Calculated properties

Task: estimate the r2SCAN result for an O atom (bonded to 1 In, 1 Ga and 1 Zn; 3.51 Å from the defect) at interstitial H (charge -1; as H on metal; nearest metals Ga at 1.6 Å, In at 2.9 Å, Zn at 2.9 Å, In at 3.1 Å and Zn at 3.1 Å) in a-InGaZnO₄ at a low density of 4.75 g/cm³ (remark: not checked against measurements; a learned potential made the glass; the structure isn't a minimum in HSE06; usually not the lowest form at this charge; includes a lasting rearrangement of the glass; without the cell's charged background, about 0.2 eV higher per unit of positive charge; with the core hole its sign may differ).
Answer: initial-state O 1s binding-energy shift (relative to its element's mean in the defect-free film) -0.24 eV and initial-state O 1s binding-energy shift (relative to the same atom without the defect) 0.03 eV

Q: What does r2SCAN give for an O atom (bonded to 1 In, 1 Ga and 1 Zn; 1.87 Å from the defect) at interstitial H (charge -1; as a hydroxyl; nearest metals Ga at 2.4 Å, Zn at 2.5 Å, Zn at 2.5 Å, Ga at 2.8 Å and In at 3.0 Å) in amorphous In-Ga-Zn oxide (In:Ga:Zn = 1:4:1) (remark: not checked against measurements; a learned potential made the glass; it may ionize in a larger cell; metals trap two of the electrons, and in HSE06 such forms are almost never as stable as charge +1; without the cell's charged background, about 0.2 eV higher per unit of positive charge; with the core hole its sign may differ)?
A: The initial-state O 1s binding-energy shift (relative to its element's mean in the defect-free film) is -0.21 eV and the initial-state O 1s binding-energy shift (relative to the same atom without the defect) is 0.24 eV.

Task: estimate the r2SCAN result for an O atom (bonded to 2 In and 2 Zn; 3.20 Å from the defect) at interstitial H (charge +1; as a hydroxyl; nearest metals Ga at 2.4 Å, Zn at 2.5 Å, In at 2.5 Å, Zn at 2.7 Å and In at 2.7 Å) in amorphous phase of In-Ga-Zn-O with 4:2:3 cation stoichiometry (remark: not checked against measurements; a learned potential made the glass; without the cell's charged background, about 0.2 eV higher per unit of positive charge; with the core hole its sign may differ).
Answer: initial-state O 1s binding-energy shift (relative to its element's mean in the defect-free film) 0.39 eV and initial-state O 1s binding-energy shift (relative to the same atom without the defect) 0.07 eV

Task: estimate the r2SCAN result for an O atom (bonded to 4 In; 2.70 Å from the defect) at interstitial H (charge -1; as a hydroxyl; nearest metals In at 2.3 Å, In at 2.4 Å, In at 2.4 Å, In at 2.8 Å and In at 2.9 Å) in amorphous phase of In-Ga-Zn-O with 3:1:2 cation stoichiometry (remark: not checked against measurements; a learned potential made the glass; it may ionize in a larger cell; metals trap two of the electrons, and in HSE06 such forms are almost never as stable as charge +1; without the cell's charged background, about 0.2 eV higher per unit of positive charge; with the core hole its sign may differ).
Answer: initial-state O 1s binding-energy shift (relative to its element's mean in the defect-free film) 0.30 eV and initial-state O 1s binding-energy shift (relative to the same atom without the defect) 0.18 eV

Task: estimate the r2SCAN result for an O atom (bonded to 1 In, 1 Ga and 1 Zn; 2.87 Å from the defect) at interstitial H (charge -1; as a hydroxyl; nearest metals Ga at 2.4 Å, Zn at 2.6 Å, In at 2.9 Å, Zn at 3.0 Å and Zn at 3.0 Å) in amorphous phase of In-Ga-Zn-O with 1:3:2 cation stoichiometry (remark: not checked against measurements; a learned potential made the glass; metals trap two of the electrons, and in HSE06 such forms are almost never as stable as charge +1; includes a lasting rearrangement of the glass; without the cell's charged background, about 0.2 eV higher per unit of positive charge; with the core hole its sign may differ).
Answer: initial-state O 1s binding-energy shift (relative to its element's mean in the defect-free film) 0.12 eV and initial-state O 1s binding-energy shift (relative to the same atom without the defect) 0.18 eV

Q: What does r2SCAN give for an O atom (bonded to 1 In and 3 Zn; 3.03 Å from the defect) at an O vacancy holding one H (charge +1; as H on metal; the missing O was bonded to 1 In, 1 Ga and 2 Zn; nearest metals Zn at 1.9 Å, Ga at 1.9 Å, In at 2.2 Å, Zn at 2.4 Å and In at 3.4 Å) in amorphous In-Ga-Zn oxide (In:Ga:Zn = 1:1:2) (remark: not checked against measurements; a learned potential made the glass; without the cell's charged background, about 0.2 eV higher per unit of positive charge; with the core hole its sign may differ)?
A: The initial-state O 1s binding-energy shift (relative to its element's mean in the defect-free film) is -0.23 eV and the initial-state O 1s binding-energy shift (relative to the same atom without the defect) is -0.05 eV.

Task: estimate the r2SCAN result for an O atom (bonded to 1 Ga and 2 Zn; 3.17 Å from the defect) at an O vacancy (charge 0; the missing O was bonded to 1 Ga and 2 Zn; nearest metals Ga at 1.4 Å, Zn at 1.6 Å, Zn at 2.2 Å, Ga at 3.1 Å and Ga at 3.5 Å) in amorphous Ga-Zn oxide (Ga:Zn = 1:1) (remark: not checked against measurements; a learned potential made the glass; with the core hole its sign may differ).
Answer: initial-state O 1s binding-energy shift (relative to its element's mean in the defect-free film) -0.55 eV and initial-state O 1s binding-energy shift (relative to the same atom without the defect) -0.20 eV

Q: What does r2SCAN give for an O atom (bonded to 4 In; 2.90 Å from the defect) at an O vacancy holding one H (charge +1; as H on metal; the missing O was bonded to 3 In; nearest metals In at 2.2 Å, In at 2.2 Å, In at 2.3 Å, In at 3.8 Å and In at 3.8 Å) in In₂O₃ with an amorphous structure (remark: not checked against measurements; a learned potential made the glass; without the cell's charged background, about 0.2 eV higher per unit of positive charge; with the core hole its sign may differ)?
A: The initial-state O 1s binding-energy shift (relative to its element's mean in the defect-free film) is 0.35 eV and the initial-state O 1s binding-energy shift (relative to the same atom without the defect) is 0.09 eV.

Q: What does r2SCAN give for an O atom (bonded to 2 In and 2 Zn; 2.43 Å from the defect) at interstitial H (charge -1; as a hydroxyl; nearest metals Zn at 2.2 Å, Zn at 2.3 Å, In at 2.5 Å, In at 2.6 Å and In at 2.6 Å) in amorphous In-Zn-O with In:Zn = 1:3 (remark: not checked against measurements; a learned potential made the glass; it may ionize in a larger cell; metals trap two of the electrons, and in HSE06 such forms are almost never as stable as charge +1; includes a lasting rearrangement of the glass; without the cell's charged background, about 0.2 eV higher per unit of positive charge; with the core hole its sign may differ)?
A: The initial-state O 1s binding-energy shift (relative to its element's mean in the defect-free film) is -0.28 eV and the initial-state O 1s binding-energy shift (relative to the same atom without the defect) is -0.65 eV.

Q: What does r2SCAN give for an O atom (bonded to 4 Zn; 3.30 Å from the defect) at an O vacancy holding one H (charge -1; as H on metal; the missing O was bonded to 1 In, 1 Ga and 1 Zn; nearest metals Ga at 1.8 Å, Zn at 2.1 Å, In at 2.7 Å, In at 3.0 Å and Zn at 3.0 Å) in amorphous phase of In-Ga-Zn-O with 5:1:6 cation stoichiometry (remark: not checked against measurements; a learned potential made the glass; it may ionize in a larger cell; metals trap two of the electrons, and in HSE06 such forms are almost never as stable as charge +1; includes a lasting rearrangement of the glass; without the cell's charged background, about 0.2 eV higher per unit of positive charge; with the core hole its sign may differ)?
A: The initial-state O 1s binding-energy shift (relative to its element's mean in the defect-free film) is 0.22 eV and the initial-state O 1s binding-energy shift (relative to the same atom without the defect) is -0.01 eV.

Q: What does r2SCAN give for an O atom (bonded to 3 Ga; 3.00 Å from the defect) at an O vacancy holding one H (charge -1; as H on metal; the missing O was bonded to 3 Ga; nearest metals Ga at 1.3 Å, Ga at 1.8 Å, Ga at 2.5 Å, Ga at 3.0 Å and Ga at 3.1 Å) in Ga₂O₃ with an amorphous structure (remark: not checked against measurements; a learned potential made the glass; metals trap two of the electrons, and in HSE06 such forms are almost never as stable as charge +1; without the cell's charged background, about 0.2 eV higher per unit of positive charge; with the core hole its sign may differ)?
A: The initial-state O 1s binding-energy shift (relative to its element's mean in the defect-free film) is -0.13 eV and the initial-state O 1s binding-energy shift (relative to the same atom without the defect) is 0.10 eV.

Task: estimate the r2SCAN result for an O atom (neighbours Zn at 1.99 Å (which has 4 O), In at 2.13 Å (5 O), In at 2.15 Å (5 O), In at 2.19 Å (5 O); 2.43 Å from the defect) at an O vacancy holding one H (charge +1; as H on metal; the missing O was bonded to 3 In and 1 Zn; nearest metals In at 2.0 Å, In at 2.4 Å, In at 2.5 Å, Zn at 2.9 Å and In at 3.4 Å) in amorphous phase of In-Ga-Zn-O with 5:1:3 cation stoichiometry (remark: not checked against measurements; a learned potential made the glass; the structure isn't a minimum in HSE06; without the cell's charged background, about 0.2 eV higher per unit of positive charge; with the core hole its sign may differ).
Answer: initial-state O 1s binding-energy shift (relative to its element's mean in the defect-free film) 0.27 eV and initial-state O 1s binding-energy shift (relative to the same atom without the defect) 0.33 eV

Q: What does r2SCAN give for an O atom (bonded to 3 In and 1 Ga; 2.63 Å from the defect) at interstitial H (charge +1; as a hydroxyl; nearest metals Ga at 2.5 Å, Ga at 2.6 Å, Ga at 2.6 Å, In at 2.8 Å and In at 2.9 Å) in amorphous In-Ga-O with In:Ga = 2:1 (remark: not checked against measurements; a learned potential made the glass; without the cell's charged background, about 0.2 eV higher per unit of positive charge; with the core hole its sign may differ)?
A: The initial-state O 1s binding-energy shift (relative to its element's mean in the defect-free film) is 0.12 eV and the initial-state O 1s binding-energy shift (relative to the same atom without the defect) is 0.00 eV.

Q: What does r2SCAN give for an O vacancy holding one H (charge -1; with two electrons trapped on metals) in amorphous phase of In-Ga-Zn-O with 4:1:1 cation stoichiometry (remark: not checked against measurements; a learned potential made the glass; without the cell's charged background, about 0.2 eV higher per unit of positive charge; with the core hole its sign may differ; most sites may ionize in a larger cell; some sites aren't minima in HSE06; some sites include a lasting rearrangement of the glass; most sites are probably less stable than at charge +1)?
A: The initial-state O 1s binding-energy shift (averaged over the O within 4 Å of the defect, relative to the same atoms without it, mean over 10 sites) is -0.04 eV, the initial-state O 1s binding-energy shift (averaged over the O within 4 Å of the defect, relative to the same atoms without it, lowest of 10 sites) is -0.18 eV and the initial-state O 1s binding-energy shift (averaged over the O within 4 Å of the defect, relative to the same atoms without it, highest of 10 sites) is 0.07 eV.

Task: estimate the r2SCAN result for an O atom (bonded to 3 In and 1 Zn; 3.50 Å from the defect) at an O vacancy (charge +2; the missing O was bonded to 2 In, 1 Ga and 1 Zn; nearest metals Zn at 2.2 Å, Ga at 2.4 Å, In at 2.4 Å, In at 2.6 Å and Zn at 3.5 Å) in amorphous phase of In-Ga-Zn-O with 2:1:1 cation stoichiometry (remark: not checked against measurements; a learned potential made the glass; without the cell's charged background, about 0.2 eV higher per unit of positive charge; with the core hole its sign may differ).
Answer: initial-state O 1s binding-energy shift (relative to its element's mean in the defect-free film) 0.05 eV and initial-state O 1s binding-energy shift (relative to the same atom without the defect) 0.10 eV

Task: estimate the r2SCAN result for an O atom (bonded to 1 Ga and 3 Zn; to 2 Ga and 1 Zn without the defect; 2.66 Å from the defect) at an O vacancy (charge +2; the missing O was bonded to 2 Ga and 2 Zn; nearest metals Zn at 1.6 Å, Zn at 2.1 Å, Ga at 2.4 Å, Ga at 2.9 Å and Zn at 3.1 Å) in amorphous Ga-Zn-O with Ga:Zn = 1:2 (remark: not checked against measurements; a learned potential made the glass; includes a lasting rearrangement of the glass; without the cell's charged background, about 0.2 eV higher per unit of positive charge; with the core hole its sign may differ).
Answer: initial-state O 1s binding-energy shift (relative to its element's mean in the defect-free film) 0.69 eV and initial-state O 1s binding-energy shift (relative to the same atom without the defect) 0.39 eV